MACE-MPA-0 (machine-learned potential) predicts that FeCoNi (100) (C2/m) (17.8 Å thick film) has a surface energy σ of 1.92 J/m^2.

PET-OMAD-S+D3(BJ) (machine-learned potential) gives the (100) surface of Cd5Se4Te (I-4m2) (6.7 Å film) a surface energy σ of 0.56 J/m^2.

BLYP gives rock salt zirconium nitride (001) (Fm-3m) (6.8 Å thick film) (remark: doubtful: it includes the strain energy of another functional's geometry) a surface energy σ of 1.03 J/m^2.

DFT-PBEsol gives TaNbN<sub>2</sub> (11-20) (P-6m2) (8.9 Å thick film) a surface energy σ of 2.87 J/m^2.

PET-MAD-S 1.6 (machine-learned potential) predicts that the (11-20) surface of Ga3NAs2 (P3m1) (3.7 Å film) has a surface energy σ of 0.23 J/m^2.

SCAN gives the (11-20) surface of PbSnSeTe (R3m) (6.6 Å film) (remark: doubtful: it includes the strain energy of another functional's geometry) a surface energy σ of 0.40 J/m^2.

PBE+D3(BJ) predicts that CuZnAl<sub>4</sub> (100) (I422) (9.1 Å thick film) (remark: doubtful: it includes the strain energy of another functional's geometry) has a surface energy σ of 1.46 J/m^2.

DFT-PBEsol gives t-hafnium oxide (100) (3.6 Å thick film) a surface energy σ of 1.05 J/m^2.

DFT-PBE gives the (010) surface plane of baddeleyite (zirconia) (7.8 Å thick film) (remark: doubtful: it includes the strain energy of another functional's geometry) a surface energy σ of 2.22 J/m^2. In experiments on ZrO2 (monoclinic, P21/c), the mean surface energy is 2.9 J/m² (surface enthalpy, hydrated surface, averaged over facets, calorimetry on nanoparticles).

DFT-PBEsol predicts that 2H-gallium arsenide (11-20) (6.0 Å thick film) has a surface energy σ of 0.64 J/m^2. Experimentally, GaAs (F-43m) has a surface energy of 0.76 J/m² (single crystal, (110) face, double cantilever beam).

DFT-r2SCAN gives NbWO<sub>4</sub> (100) (P-42<sub>1</sub>m) (7.4 Å thick film) (remark: doubtful: it includes the strain energy of another functional's geometry) a surface energy σ of 1.40 J/m^2.

DFT-PBEsol gives ScTaC<sub>2</sub> (11-20) (R-3m) (9.6 Å thick film) (remark: doubtful: it includes the strain energy of another functional's geometry) a surface energy σ of 3.44 J/m^2.

DFT (LDA) predicts that the (10-10) surface of Sc2InAl3N6 (P31m) (4.9 Å film) (remark: doubtful: it includes the strain energy of another functional's geometry) has a surface energy σ of 1.86 J/m^2.

SevenNet-l3i5 (machine-learned potential) predicts that B1 aluminum nitride (110) (7.2 Å thick film) has a surface energy σ of 3.14 J/m^2.

DFT-PBEsol gives the (001) surface of VNbSe4 (P21/c) (11.5 Å film) a surface energy σ of 0.67 J/m^2.

revPBE predicts that rutile-type silica (001) (5.4 Å thick film) (remark: doubtful: it includes the strain energy of another functional's geometry) has a surface energy σ of 0.22 J/m^2. In experiments on SiO2 (phase not stated), the mean surface energy is 0.287 J/m² (surface free energy in vacuo).

EAM (force field) predicts that TiAl<sub>4</sub> (001) (Immm) (21.1 Å thick film) has a surface energy σ of 0.96 J/m^2.

DFT-PBE predicts that the (010) surface of Ta2AsP (Imm2) (3.4 Å film) has a surface energy σ of 1.74 J/m^2.

DFT-PBE gives the (100) surface of Co2HfSi2 (I4/mmm) (5.6 Å film) a surface energy σ of 2.54 J/m^2.

DFT-PBEsol gives the (010) surface of IrAl3 (C2/m) (4.4 Å film) a surface energy σ of 1.82 J/m^2.

DFT (LDA) gives rock salt cadmium sulfide (001) (8.1 Å thick film) a surface energy σ of 0.50 J/m^2.

PBE+rVV10L predicts that pyrite-type CdS<sub>2</sub> (001) (9.4 Å thick film) (remark: doubtful: it includes the strain energy of another functional's geometry) has a surface energy σ of 0.38 J/m^2.

DFT-PBE predicts that the (001) surface of PdNiSi2 (P21) (4.6 Å film) (remark: doubtful: it includes the strain energy of another functional's geometry) has a surface energy σ of 0.62 J/m^2.

DFT-r2SCAN predicts that epsilon-hafnium dihydride (100) (I4/mmm) (5.2 Å thick film) (remark: doubtful: it includes the strain energy of another functional's geometry) has a surface energy σ of 2.07 J/m^2.